Simulation summary

| formula | space group | theory | remark | mixing enthalpy with respect to C2/m Sr3N2 and C2/m Sr3P2 [meV atom⁻¹] |
|---|---|---|---|---|
| Sr3PN | Cm | PET-OMat-S (machine-learned potential) | doubtful: the cell and its end members may not have kept one structure | 79.40 |
| Sr9P5N | Cm | hybrid DFT (HSE06) | doubtful: the cell and its end members may not have kept one structure | 45.77 |
| Sr9PN5 | Cm | BLYP | doubtful: it includes the strain energy of another functional's geometry | 20.88 |